Formula	Case	Theory	Magnetization integrated over the atomic spheres of the Si at 67.03 fs [Bohr magnetons]	Magnetization integrated over the atomic spheres of the Si at 84.95 fs [Bohr magnetons]	Magnetization integrated over the atomic spheres of the Si at 104.61 fs [Bohr magnetons]	Magnetization integrated over the atomic spheres of the Si at 130.42 fs [Bohr magnetons]
bare C54-TiSi2(001)	recoil ejection of Si from the surface, kick 25° from the outward normal at a random open azimuth to the Si atom, which has 4 Si-Ti and 3 Si-Si bonds to the surface and is outermost, 1.57 nm² cell at 0 K, one trajectory after a recoil of 8.072 eV	r2SCAN molecular dynamics	0.52	0.55	0.56	0.58